{"formula": "tetragonal Au2 Sc3", "sg": "P4/mbm", "xc": "DFT-r2SCAN", "σ_abs/V for a small spherical nanoparticle in water at λ = 400–700 nm [μm²/μm³]": 25, "σ_abs/V for a small spherical nanoparticle in water at λ = 700–1350 nm [μm²/μm³]": 4.9}
{"formula": "tetragonal Bi2 Cd1", "sg": "I4122", "xc": "r²SCAN+rVV10", "volume [Å^3/atom]": 34.0}
{"formula": "cubic Br6 Fr2 In1 Y1", "sg": "Fm-3m", "xc": "r²SCAN+rVV10", "heat of formation [eV atom⁻¹]": -1.82}
{"formula": "trigonal Ac1 H6 Na1 Ru1", "sg": "P3m1", "xc": "DFT-r2SCAN", "electron occupation of the 6d subshell per actinium atom": 1.8, "band center ε_6d − E_VBM of occupied Ac states [eV]": -3.17, "electron occupation of the 5f subshell per actinium atom": 0.5, "band center ε_5f − E_VBM of occupied Ac states [eV]": -2.55, "electron occupation of the 4d subshell per ruthenium atom": 7.4, "band center ε_4d − E_VBM of occupied Ru states [eV]": -1.41}
{"formula": "monoclinic Ag1 Br5 Ga1 Li1", "sg": "C2/c", "xc": "DFT-HSE06", "calculated band gap [eV]": 3.88}
{"formula": "orthorhombic Al1 Sc1 Y2", "sg": "Imm2", "xc": "DFT-r2SCAN", "DOS at EF [per eV per atom]": 0.94}
{"formula": "orthorhombic Se5 Tl2 U2", "sg": "Cmce", "xc": "r²SCAN+rVV10", "electron band mass [m0]": 4.40}
{"formula": "tetragonal Ir1 Mn1 Si2 Sr1", "sg": "I-4m2", "xc": "DFT-r2SCAN", "shear modulus G [GPa]": 69.8, "elastic modulus [GPa]": 165, "negative ratio of transverse to axial strain": 0.18, "volumetric mass density [g/cm3]": 7.31, "bulk modulus under hydrostatic loading [GPa]": 85.7, "A^U": 0.51}
{"formula": "trigonal Cu2 F9 Hg1 Tl3", "sg": "P-3m1", "xc": "DFT-r2SCAN", "net spin moment [μ_B/atom]": 0.13}
{"formula": "V4Zn2CN", "sg": "P-3m1", "xc": "DFT-r2SCAN", "ρλ figure of merit along the worst transport axis [×10⁻¹⁶ Ω m²]": 63.5}
{"formula": "orthorhombic LuAlO3 (LuAP)", "sg": "Cmcm", "xc": "r²SCAN shifted to the HSE06 gap", "RI (long-wavelength limit)": 1.82, "ε∞": 3.29, "real refractive index (589 nm)": 1.84, "Δn(λ → ∞)": 0.012, "birefringence (λ = 589 nm)": 0.012, "constringence": 55, "expt.": "LuAlO3 (Pnma): refractive index 1.94 (single crystal, at 365 nm, Ce-activated)"}
{"formula": "Cs2TaNiSe4", "sg": "C2/c", "xc": "r²SCAN+rVV10", "EFG Vzz (Cs) [×10²¹ V/m²]": 2.57, "Cs quadrupolar asymmetry parameter ηQ": 0.87, "absolute value of the nuclear quadrupole coupling constant of cesium [MHz]": 0.213, "maximum cesium nuclear quadrupole resonance (NQR) frequency [MHz]": 0.042, "EFG Vzz (Ni) [×10²¹ V/m²]": -19.1, "Ni quadrupolar asymmetry parameter ηQ": 0.17}